| compound | space group | case | functional | result |
|---|---|---|---|---|
| Y3RuZn2 | No. 123 | - | WC | theoretical band gap 0.00 eV |
| Ca2InSbO6 | No. 12 | +1.6% biaxial strain in (100), no Poisson relaxation | PBEsol | mean electronic relative permittivity 4.434; long-wavelength refractive index (mean over directions) 2.106 |
| GaAlO2 | No. 166 | +2.4% axial strain along [1-100] at fixed cross-section | r²SCAN | density of states within about 0.2 eV of the Fermi level 0.017 states/eV per atom; energy relative to the unstrained cell 6.313 meV/atom; uniaxial stress, positive in tension 7.923 GPa |
| Li2AgBiS4 | I-42m | - | PBEsol | bulk modulus 38 GPa |